Computed values

HSE06 hybrid DFT predicts that orthorhombic Ca3SeC3 (Cmmm) (under uniaxial strain of +1.5% in the [010] direction) has a longest distance from Se to its first shell of neighbours of 3.003 Å and a mean transverse strain of -0.180 %. r²SCAN-L predicts that monoclinic ZrTiNb2N2 (Pm) has a density of states within about 0.2 eV of the Fermi level of 0.404 states/eV per atom. r²SCAN+rVV10 gives Sn3S5Te (P3m1) a lowest optical phonon at the zone centre (negative if imaginary) of 18.18 cm⁻¹. HSE06 hybrid DFT gives SrIrNi (Imma) (remark: without LO-TO splitting) a top optical phonon of 199 cm⁻¹. MACE-MPA-0 (machine-learned potential) gives rhombohedral Mg3Zn4O7 (R3m) a volume of 12.3 Å³ per atom. vdW-DF-cx predicts that hexagonal IrCuZn4Si2 (P-6m2) has a volume of 14.4 Å³ per atom. r²SCAN+rVV10 gives tetragonal Ti2WCu (P4/mmm) (in the unit cell of Ti2WAl) a density of states within about 0.2 eV of the Fermi level of 0.971 states/eV per atom and a mean Fermi velocity of 3.326 10⁵ m/s. TASK predicts that tetragonal NaAgS (P4/nmm) has a mean electron mass of 0.30 electron masses. optB86b-vdW predicts that trigonal Hf3PtZn2 (P-3m1) has a density of states within about 0.2 eV of the Fermi level of 0.878 states/eV per atom. mBJ gives ZnHgSn2O6 (R3) a mean electron mass of 0.24 electron masses. PET-MAD-S 1.6+D3(BJ) (machine-learned potential) gives K2RbSc3Te6 (Cm) an energy of formation of -1.51 eV per atom. HSE06 hybrid DFT gives In3SiCN3 (Pm) a theoretical band gap of 1.85 eV. r2SCAN meta-GGA gives rhombohedral K2InBiCl6 (R3) (shear strain of +2.25% between the [11-20] and [0001] directions) (remark: without LO-TO splitting) a top optical phonon of 242 cm⁻¹. PET-MAD-S 1.6 (machine-learned potential) gives tetragonal CsCdSb (P4/nmm) (in the unit cell of CsCdAs) a lowest optical phonon at the zone centre (negative if imaginary) of 45.26 cm⁻¹. MACE-MPA-0+D3(BJ) (machine-learned potential) gives trigonal Hf2ZrS4Se2 (P3m1) an energy of formation of -1.58 eV per atom. PET-OMAD-S (machine-learned potential) gives rhombohedral GaN (R3m) an energy of formation of -0.61 eV per atom. In the lab, GaN (P63mc) shows a formation enthalpy of -160 kJ/mol. DFT (PBEsol) gives rhombohedral KAg2YCl6 (R-3) a static permittivity of 7.7. HSE06 hybrid DFT gives orthorhombic Sc4S3O4 (Amm2) a highest zone-centre vibration of the computed cell of 609.8 cm⁻¹. CHGNet 0.3.0 (machine-learned potential) gives tetragonal InAl2BN4 (P-42m) a volume of 10.5 Å³ per atom. r2SCAN meta-GGA gives Pb3CdSe2Te2 (R3m) (on the lattice of Hg3CdSe2Te2) a mean distance to the nearest neighbour of 2.798 Å and a mean distance from the Pb site to its 4 nearest neighbours of 2.889 Å. MACE-MPA-0 (machine-learned potential) gives Ba2TiNbO6 (Fm-3m) (at 2 GPa) a volume of 13.6 Å³ per atom. PBE0-1/3 gives monoclinic Ag2HgSnS3Se (Cm) (under uniaxial strain of +2% in the [010] direction) a theoretical smallest direct gap of 1.977 eV. vdW-DF3-opt1 gives TiW2Sn (Ama2) (remark: doubtful: it includes the strain energy of another functional's geometry) an energy of formation of 0.00 eV per atom. r2SCAN meta-GGA predicts that monoclinic Sr4GeTeI2 (P2/m) has a volume of 38.9 Å³ per atom.